DFT (LDA) predicts that VHf4S4Se6 (P3m1, #156) (remark: doubtful: it includes the strain energy of another functional's geometry) has a formation energy of -1.3 eV/atom.

TM gives MoCo2Al (Fm-3m, #225) a formation energy of -0.2 eV/atom.

DFT-PBEsol predicts that Na2HgGeS4 (I-42m) has a formation energy of -0.7 eV/atom.

SevenNet-0 (machine-learned potential) gives CuAgHgSnTe4 (I-4, #82) a formation energy of -0.2 eV/atom.

DFT (r2SCAN) predicts that Ca9Te2SeC9 (P-62m, #189) has a formation energy of -0.7 eV/atom.

DFT-PBEsol predicts that CeFe2Ga3 (P6/mmm, #191) (remark: doubtful) has a formation energy of -0.3 eV/atom.

LAK predicts that Ti2AuAl (I4/mmm, #139) has a formation energy of -0.4 eV/atom.

DFT (r2SCAN) predicts that LiTiPb2O6 (I4/m) has a formation energy of -1.7 eV/atom.

DFT-PBEsol predicts that ZrVNi2Ge4 (P4mm, #99) has a formation energy of -0.5 eV/atom.

vdW-DF2 predicts that Pt2PdFe9 (P4/mmm, #123) (remark: doubtful: it includes the strain energy of another functional's geometry) has a formation energy of 0.1 eV/atom.

SevenNet-l3i5 (machine-learned potential) gives Ca2ScO3F (P4/nmm, #129) a formation energy of -3.3 eV/atom.

DFT (r2SCAN) gives Ba4Au4AsPBi2 (P-6m2, #187) a formation energy of -1.0 eV/atom.

RPA@r2SCAN gives TaAu2Cu (P4/mmm, #123) a formation energy of -0.1 eV/atom.

DFT-PBEsol gives RuAu2O2F4 (C2/m, #12) a formation energy of -0.8 eV/atom.

DFT (r2SCAN) predicts that VWNi8 (Pmmm, #47) has a formation energy of 0.0 eV/atom.

DFT-PBEsol predicts that WPd6Ga (P4/mmm, #123) has a formation energy of -0.3 eV/atom.

hybrid DFT (HSE06) predicts that Pb4Al6O12Te (I-43m, #217) has a formation energy of -2.4 eV/atom.

PET-OMat-S (machine-learned potential) gives Ti2Au3 (Cmcm, #63) a formation energy of -0.4 eV/atom.

DFT-PBEsol gives Mg2Cd2S3Se (R3m, #160) a formation energy of -1.0 eV/atom.

MACE-MPA-0 (machine-learned potential) predicts that ScTlTe2O8 (P-3m1) has a formation energy of -1.5 eV/atom.

DFT (LDA) predicts that ZnAlNO (Pmc21, #26) (remark: doubtful: it includes the strain energy of another functional's geometry) has a formation energy of -1.9 eV/atom.

PET-OMat-S (machine-learned potential) gives Sc2Fe4SiGeC2 (Amm2, #38) a formation energy of -0.5 eV/atom.

DFT-PBEsol predicts that Mg2CdHg2Te5 (C222) has a formation energy of -0.5 eV/atom.

MS-B86bl gives Li2SiTe3 (Imm2, #44) a formation energy of -0.5 eV/atom.

DFT (r2SCAN) gives PbAu2SiSe4 (I222) a formation energy of -0.4 eV/atom.

WC gives CdMg4S3Te2 (Imm2, #44) a formation energy of -1.1 eV/atom.

SCAN+rVV10 gives TiMoSe4 (Cmm2, #35) a formation energy of -0.8 eV/atom.

MS-PBEl gives HfPdCdAl (F-43m) a formation energy of -0.4 eV/atom.

PBE+U predicts that NaMnSnO4 (Cmcm) has a formation energy of -1.9 eV/atom.

DFT-PBEsol gives Ta2CrTe6 (C2/m) (remark: doubtful: it includes the strain energy of another functional's geometry) a formation energy of -0.3 eV/atom.

PET-OMat-S (machine-learned potential) gives Ta4Zr (I4/m, #87) a formation energy of 0.1 eV/atom.

MS-PBEl gives GaAl4N2As3 (I-4m2, #119) a formation energy of -0.5 eV/atom.